According to r2SCAN, LiFeAlH$_{6}$ [F$\bar{4}$3m, #216] has an average volume per atom of 6 Å^3/atom.
According to r2SCAN, Ca$_{2}$WPN$_{5}$ [Ima2, #46] has an average volume per atom of 12 Å^3/atom.
According to r2SCAN+rVV10, ZnIn$_{2}$Te$_{4}$ (zinc indium telluride) [R3m, #160] has an average volume per atom of 32 Å^3/atom.
According to r2SCAN, TaTeI [R3m, #160] has an average volume per atom of 29 Å^3/atom.
At the PBE level, Cs$_{2}$CdCrCl$_{6}$ [P4$_{2}$/mnm, #136] shows an average volume per atom of 29 Å^3/atom.
At the r2SCAN+U level, O3-sodium cobalt oxide shows an average volume per atom of 9 Å^3/atom.
According to r2SCAN+rVV10, LiCu$_{2}$TaTe$_{4}$ [I$\bar{4}$2m, #121] has an average volume per atom of 27 Å^3/atom.
According to r2SCAN+rVV10, NbI$_{2}$BrCl [Pmmm, #47] has an average volume per atom of 32 Å^3/atom.